Computed values

| formula | theory | remark | migration barrier of the Rh vacancy [eV] | migration barrier of the Rh self-interstitial [eV] |
|---|---|---|---|---|
| host-atom diffusion in bulk Rh | RPBE+D4 | the same calculation in r2SCAN missed its lab check | 2.04 | 0.18 |